{"formula": "Zr8Ga3Ge11BiTe", "sg": "#38", "case": "(0 0 1) surface", "xc": "r2SCAN meta-GGA", "E_surf [J/m²]": 0.30}
{"formula": "Fe2Co", "sg": "P-3m1", "case": "(0001) surface", "xc": "r2SCAN meta-GGA", "E_surf [J/m²]": 2.84}
{"formula": "RhIr2", "sg": "P63/mmc", "xc": "r2SCAN meta-GGA", "K0 [GPa]": 345}
{"formula": "bismuth scandate", "sg": "#87", "xc": "r2SCAN meta-GGA", "volumetric mass density [g cm⁻³]": 6.46, "E_coh [eV/atom]": 5.46}
{"formula": "GaCrSe3", "sg": "#160", "xc": "HSE06 hybrid DFT", "calculated bandgap energy [eV]": 1.51}
{"formula": "dysprosium tantalate", "sg": "#15", "xc": "r2SCAN meta-GGA", "E_f [eV/atom]": -3.58}
{"formula": "MgTa2N4", "sg": "#63", "xc": "r2SCAN meta-GGA", "atomic volume [Å³/atom]": 11.1}
{"formula": "LuCo4B4", "sg": "P42/n", "xc": "r2SCAN meta-GGA", "remark": "the magnetic order is undecided", "largest atomic magnetic moment [μB]": 0.28, "magnetic polarization J [T]": 0.00, "magnitude of the spin polarization at the Fermi level [%]": 0.00, "energy of the lowest non-ferromagnetic order relative to the ferromagnetic state [meV per magnetic atom]": -1}
{"formula": "Zr4NiGe", "sg": "#97", "xc": "DFT (PBEsol)", "shear modulus [GPa]": 31, "Young's modulus [GPa]": 87}
{"formula": "iron diboride", "sg": "#11", "xc": "r2SCAN meta-GGA", "E_f [eV/atom]": -0.11}
{"formula": "Co2TaAl", "sg": "Fm-3m", "case": "(331) surface", "xc": "r2SCAN meta-GGA", "E_surf [J/m²]": 3.02}
{"formula": "Ba21OSe6S8F12", "sg": "#162", "case": "(2-1-14) surface", "xc": "r2SCAN meta-GGA", "remark": "on (2−1−14), next to Ba and O", "r2SCAN dissociative adsorption energy of H2 (adjacent fragments) [eV]": -0.57}